Si(110) with each topmost Si atom capped by a single H, band of the bend of SiH bonded to three Si (6 modes per cell) at the reacting site before the step Si-H* + SiMe3(NMe2) → Si-SiMe3* + HNMe2, 1.3 nm² per periodic cell by rev-vdW-DF2 => intensity-weighted mean harmonic frequency 603 cm⁻¹
alpha-quartz silica (#154), complex formed by a Mg-on-Si substitution and a C-on-Si substitution, charge -2, C1 symmetry, local vibrational mode: the 3rd highest of 4, in a phonon gap by RPBE at r2SCAN's lattice (remark: its lab check passed, but had no case like this) => mode frequency (harmonic) 907 cm⁻¹
hydroxylated monoclinic HfO2(-111) slab carrying 2.3 bridging and 2.3 terminal OH groups per square nanometer, band of the O-H stretch of OH bonded to two Hf (one mode per cell) at the reacting site after the step O-H* + SiMe3(NMe2) → O-SiMe3* + HNMe2, 1.3 nm² per periodic cell by r2SCAN+rVV10 (remark: such values missed their lab check in r2SCAN+rVV10; the product may have lower forms) => harmonic normal-mode frequency 3747 cm⁻¹, anharmonic frequency (Morse estimate) 3557 cm⁻¹, harmonic wavenumber after deuteration (H → D) 2727 cm⁻¹
(0001)-oriented β-Si3N4 with 6.0 NH2 and 6.0 NH surface species per nm², band of the antisymmetric N-H stretch of weakly hydrogen-bonded NH2 bonded to Si (3 modes per cell) at the reacting site after the step N-H* + SiMe3(NMe2) → N-SiMe2(NMe2)* + CH4, 1.5 nm² per periodic cell by r2SCAN+rVV10 (remark: such values missed their lab check in r2SCAN+rVV10; the product may have lower forms) => intensity-weighted mean harmonic frequency 3604 cm⁻¹, harmonic wavenumber after deuteration (H → D) 2656 cm⁻¹
InGaZnO4 (P2/m), Sn on Ga's site next to interstitial O, Ga and Zn ordered in rows, charge -1, Cs symmetry, local vibrational mode: the highest of 2 found about its light atoms, mainly a stretch of Sn-O by r²SCAN (remark: its lab check passed, but had no case like this; further local modes may be missing) => mode frequency (harmonic) 848 cm⁻¹, ¹⁸O-labelled mode wavenumber in the harmonic approximation (label replacing the ¹⁶O of the defect) 829 cm⁻¹
hydroxylated α-Al2O3(0001) surface with 15.3 bridging OH groups per nm², band of the bend of OH bonded to two Al (the 2nd highest in wavenumber of 4 such; 2 modes per cell) at the reacting site before the step O-H* + SiMe3Cl → O-SiMe3* + HCl, 1.4 nm² per periodic cell by r2SCAN+rVV10 (remark: such values missed their lab check in r2SCAN+rVV10) => intensity-weighted mean harmonic frequency 917 cm⁻¹, harmonic wavenumber after deuteration (H → D) 694 cm⁻¹
molybdenite (molybdenum disulfide) (#194), N-on-S substitution, 2H polytype, at the measured lattice, charge 0, C3v symmetry, local vibrational mode: the highest of 3 by r²SCAN => mode frequency (harmonic) 598 cm⁻¹, harmonic vibrational frequency with the defect's ¹⁴N replaced by ¹⁵N 580 cm⁻¹